Computed values

Formula	Space group	Case	Method	Density of electronic states g(E) within roughly 0.2 eV on either side of the Fermi level [states/eV per atom]
IrPd2Ge4	P-1	+2% uniaxial strain along [001], other dimensions held	LDA	0.340